Simulation summary

Within DFT-r2SCAN, an As atom occupying a S lattice site in a sheet of tantalum disulfide (TaS2) (substitution level 1/24) is found to have a mean density of states in a window of roughly ±0.4 eV centred on EF of 0.425 states/eV per atom.